{"compound": "amorphous InGaZnO4 of low density (4.75 g/cm³)", "system": "O atom (bonded to 2 In, 1 Ga and 1 Zn; 2.87 Å from the defect) at an O vacancy holding one H (charge -1; as H on metal; the missing O was bonded to 2 In, 1 Ga and 1 Zn; nearest metals Zn at 2.1 Å, Ga at 2.2 Å, In at 2.6 Å, Ga at 3.2 Å and In at 3.2 Å)", "method": "r²SCAN", "remark": "such values missed their lab check; a learned potential made the glass; it may ionize in a larger cell; metals trap two of the electrons, and in HSE06 such forms are almost never as stable as charge +1; includes a lasting rearrangement of the glass", "electric quadrupole coupling constant C_Q of the O-17 nucleus [MHz]": 2.89, "asymmetry parameter of the nuclear quadrupole interaction": 0.53}
{"compound": "amorphous mixed oxide of indium, gallium and zinc in the atomic proportions 4:2:3", "system": "O atom (bonded to 3 In and 1 Ga at 1.95 to 2.21 Å), no defects, quench #5", "method": "r2SCAN with semicore states", "remark": "such values missed their lab check; a learned potential made the glass", "electric quadrupole coupling constant C_Q of the O-17 nucleus [MHz]": -2.40}
{"compound": "amorphous In-Ga-Zn oxide (In:Ga:Zn = 10:1:1)", "system": "O atom (bonded to 3 In at 2.09 to 2.10 Å), defect-free, quenched sample 2", "method": "LAK on r2SCAN geometries", "remark": "such values missed their lab check; a learned potential made the glass", "electric quadrupole coupling constant C_Q of the O-17 nucleus [MHz]": 3.75}
{"compound": "amorphous mixed oxide of indium, gallium and zinc in the atomic proportions 1:1:2", "system": "O atom (bonded to 1 In and 2 Zn; 3.62 Å from the defect) at an O vacancy holding one H (charge -1; as H on metal; the missing O was bonded to 1 In, 1 Ga and 2 Zn; nearest metals In at 1.7 Å, In at 2.1 Å, Zn at 2.2 Å, Ga at 2.7 Å and Zn at 3.2 Å)", "method": "r²SCAN", "remark": "such values missed their lab check; a learned potential made the glass; metals trap two of the electrons, and in HSE06 such forms are almost never as stable as charge +1; includes a lasting rearrangement of the glass", "electric quadrupole coupling constant C_Q of the O-17 nucleus [MHz]": 4.86, "asymmetry parameter of the nuclear quadrupole interaction": 0.34}
{"compound": "amorphous In-Ga-Zn oxide (In:Ga:Zn = 1:3:2)", "system": "O atom (bonded to 3 In and 1 Zn at 1.94 to 2.25 Å), defect-free, quenched sample 3", "method": "LAK on r2SCAN geometries", "remark": "such values missed their lab check; a learned potential made the glass", "electric quadrupole coupling constant C_Q of the O-17 nucleus [MHz]": 1.79}
{"compound": "amorphous mixed oxide of indium, gallium and zinc in the atomic proportions 5:1:3", "system": "O atom (bonded to 3 In and 1 Zn at 1.97 to 2.28 Å), no defects, quench #4", "method": "LAK on r2SCAN geometries", "remark": "such values missed their lab check; a learned potential made the glass", "electric quadrupole coupling constant C_Q of the O-17 nucleus [MHz]": 2.30}
{"compound": "amorphous mixed oxide of indium, gallium and zinc in the atomic proportions 2:1:1", "system": "O atom (bonded to 2 In and 1 Zn; to 3 In and 1 Zn without the defect; 1.92 Å from the defect) at an O vacancy (charge +2; the missing O was bonded to 3 In and 1 Zn; nearest metals In at 2.1 Å, In at 2.4 Å, Zn at 2.5 Å, In at 2.8 Å and Zn at 3.1 Å)", "method": "r²SCAN", "remark": "such values missed their lab check; a learned potential made the glass; includes a lasting rearrangement of the glass", "electric quadrupole coupling constant C_Q of the O-17 nucleus [MHz]": 4.47, "asymmetry parameter of the nuclear quadrupole interaction": 0.18}
{"compound": "indium zinc oxide (amorphous, 1 In per 1 Zn)", "system": "O atom (bonded to 3 In and 1 Zn; 3.40 Å from the defect) at an O vacancy holding two H (charge +2; as one H on metal and a hydroxyl; the missing O was bonded to 4 In; nearest metals In at 1.9 Å, In at 2.2 Å, In at 2.3 Å, In at 2.3 Å and Zn at 3.5 Å)", "method": "LAK on r2SCAN geometries", "remark": "such values missed their lab check; a learned potential made the glass", "electric quadrupole coupling constant C_Q of the O-17 nucleus [MHz]": -3.26}
{"compound": "amorphous In-Zn oxide (In:Zn = 1:3)", "system": "O atom (bonded to 3 Zn; to 1 In and 3 Zn without the defect; 1.82 Å from the defect) at interstitial H (charge -1; as a hydroxyl; nearest metals Zn at 2.6 Å, In at 2.7 Å, In at 2.8 Å, Zn at 2.9 Å and Zn at 2.9 Å)", "method": "HSE06 on r2SCAN geometries", "remark": "such values missed their lab check; a learned potential made the glass; it may ionize in a larger cell; metals trap two of the electrons, and in HSE06 such forms are almost never as stable as charge +1", "electric quadrupole coupling constant C_Q of the O-17 nucleus [MHz]": 2.51}
{"compound": "amorphous In-Ga-Zn oxide (In:Ga:Zn = 1:2:1)", "system": "O atom (bonded to 1 In and 2 Ga; 3.37 Å from the defect) at interstitial H (charge -1; as a hydroxyl; nearest metals In at 2.5 Å, In at 2.6 Å, In at 2.6 Å, Ga at 2.9 Å and In at 3.0 Å)", "method": "LAK on r2SCAN geometries", "remark": "such values missed their lab check; a learned potential made the glass; it may ionize in a larger cell; metals trap two of the electrons, and in HSE06 such forms are almost never as stable as charge +1; includes a lasting rearrangement of the glass", "electric quadrupole coupling constant C_Q of the O-17 nucleus [MHz]": -4.07}
{"compound": "indium gallium oxide (amorphous, 1 In per 1 Ga)", "system": "O atom (bonded to 1 In and 2 Ga; 2.76 Å from the defect) at interstitial H (charge -1; as H on metal; nearest metals Ga at 1.5 Å, In at 1.9 Å, In at 3.1 Å, Ga at 3.2 Å and Ga at 3.2 Å)", "method": "r²SCAN", "remark": "such values missed their lab check; a learned potential made the glass; usually not the lowest form at this charge", "electric quadrupole coupling constant C_Q of the O-17 nucleus [MHz]": 4.80, "asymmetry parameter of the nuclear quadrupole interaction": 0.43}
{"compound": "amorphous mixed oxide of indium, gallium and zinc in the atomic proportions 3:1:1", "system": "O atom (bonded to 3 In and 1 Zn; 3.03 Å from the defect) at an O vacancy holding one H (charge -1; as H on metal; the missing O was bonded to 3 In; nearest metals In at 1.8 Å, In at 2.0 Å, In at 2.5 Å, Zn at 2.6 Å and In at 3.6 Å)", "method": "HSE06 on r2SCAN geometries", "remark": "such values missed their lab check; a learned potential made the glass; metals trap two of the electrons, and in HSE06 such forms are almost never as stable as charge +1", "electric quadrupole coupling constant C_Q of the O-17 nucleus [MHz]": 2.20}
{"compound": "amorphous In-Ga-Zn oxide (In:Ga:Zn = 2:1:2)", "system": "O atom (bonded to 1 In and 3 Zn; 3.28 Å from the defect) at interstitial H (charge -1; as a hydroxyl; nearest metals Zn at 2.4 Å, Ga at 2.5 Å, Ga at 2.6 Å, In at 2.8 Å and Ga at 2.8 Å)", "method": "r²SCAN", "remark": "such values missed their lab check; a learned potential made the glass; the structure isn't a minimum in HSE06; it may ionize in a larger cell; metals trap two of the electrons, and in HSE06 such forms are almost never as stable as charge +1; includes a lasting rearrangement of the glass", "electric quadrupole coupling constant C_Q of the O-17 nucleus [MHz]": -2.29, "asymmetry parameter of the nuclear quadrupole interaction": 0.38}
{"compound": "amorphous Ga₂O₃", "system": "O atom (bonded to 3 Ga at 1.86 to 1.92 Å), no defects, quench #1", "method": "LAK on r2SCAN geometries", "remark": "such values missed their lab check; a learned potential made the glass", "electric quadrupole coupling constant C_Q of the O-17 nucleus [MHz]": 4.55}
{"compound": "amorphous In-Ga-Zn oxide (In:Ga:Zn = 4:1:1)", "system": "O atom (bonded to 4 In at 2.10 to 2.40 Å), defect-free, quenched sample 3", "method": "LAK on r2SCAN geometries", "remark": "such values missed their lab check; a learned potential made the glass; the sign means little, as η is near 1", "electric quadrupole coupling constant C_Q of the O-17 nucleus [MHz]": -2.82}